| Crystal | System | Theory | Remark | Result |
|---|---|---|---|---|
| a-HfO2 with a surface OH coverage of 6.7 per nm² | reaction O-H* + HfCpCl3 → O-HfCl3* + CpH (HfCpCl3 = trichloro(cyclopentadienyl)hafnium) at a full inhibitor layer of aniline (bound by aniline + OH* → C6H6N* + H2O; 4.2 per nm²), less one molecule per cell,, 1.19 nm² cell, gas at 10 Pa | transition-state theory on HSE06-D3(BJ)//r2SCAN+rVV10 | not checked against measurements; one patch of a glass that a learned potential made; with estimated vibrations | log₁₀ of the net reaction rate per surface site (s⁻¹) at 150 °C, side reactions ignored -8.4; log₁₀ of the net reaction rate per surface site (s⁻¹) at 250 °C, side reactions ignored -7.2; log₁₀ of the net reaction rate per surface site (s⁻¹) at 350 °C, side reactions ignored -6.3 |
| bare TiN(100) | reaction [C11H19O2]* + Mo(CO)6 → [C11H19O2]Mo(CO)5* + CO at a full inhibitor layer of 2,2,6,6-tetramethyl-3,5-heptanedione (enol) (bound by Hthd → C11H19O2* + ½ H2; 1.7 per nm²), 1.78 nm² cell, gas at 10 Pa | transition-state theory on optB88-vdW//r2SCAN+rVV10 | not checked against measurements; from a constrained structure, not a true saddle; its electronic state is in doubt; with estimated vibrations | log10(k/s⁻¹) from the adsorbed state at 250 °C -12.2 |